Calculated properties

chromium monophosphide (CrP) in P6₃/mmc, hexagonal, (112̄0) surface plane, film thickness 9.1 Å
functional: GGA-PBEsol
remark: doubtful: it includes the strain energy of another functional's geometry
surface energy: 2.17 J/m²

ordered CoP₀.₅As₀.₅(010) surface in Pmn2₁, orthorhombic, film thickness 15.6 Å
functional: SevenNet-l3i5 (machine-learned potential)
surface energy: 1.44 J/m²

Ge₄Si₃C(112̄0) surface in P3m1, trigonal, film thickness 5.6 Å
functional: r²SCAN
surface energy: 0.74 J/m²

lanthanum yttriate (LaYO₃) in P2₁/m, monoclinic, (010) surface plane, film thickness 7.5 Å
functional: vdW-DF-C09
surface energy: 1.48 J/m²